Within r²SCAN, SnPbO₃ (R-3) (at 9 GPa) is found to have a lowest optical phonon at the zone centre (negative if imaginary) of 98.82 cm⁻¹, a mean electronic relative permittivity of 4.944, a long-wavelength refractive index (mean over directions) of 2.223 and a birefringence (extraordinary less ordinary index) of -0.024.